{"formula": "ScZr2Ir3SnTe2", "sg": "Cm, no. 8", "xc": "r2SCAN+rVV10", "volumetric mass density [g/cm^3]": 10.34, "E_hull (compound itself excluded from the hull) [meV atom⁻¹]": 26, "cohesive energy (E_coh) [eV/atom]": 6.22}
{"formula": "Lu2MgGeO6", "sg": "P21/c", "case": "(11-2) surface, against: GaAs", "xc": "HSE06, as a correction to r2SCAN", "ionisation potential at the HSE06 level [eV]": 8.19, "electron affinity χ calculated with HSE06 [eV]": 1.63}
{"formula": "lithium nickel vanadium oxide (LiNiVO4)", "sg": "P4122, no. 91", "xc": "r²SCAN", "heat of formation [eV/atom]": -2.20}
{"formula": "niobium indium tin boride (Nb4In2SnB2)", "sg": "P-6m2, no. 187", "xc": "r2SCAN+rVV10", "net spin moment [Bohr magnetons per atom]": 0.00}